Q: What does r²SCAN+rVV10 give for a (010)-oriented surface of Sc₆AsS₅ (space group C2/m, #12) (16.5 Å thick) (remark: doubtful: it includes the strain energy of another functional's geometry)?
A: The specific surface energy is 1.30 J m⁻².